DFT results

Si at the [1-100](11-24) STGB in hcp Ru (tilt axis [1-100], boundary plane (11-24)), one solute atom per 0.65 nm² | DFT-PBEsol (remark: the same calculation in r2SCAN missed its lab check) | segregation energy from a substitutional site in bulk Ru (negative if bound) (most stable site): -1.16 eV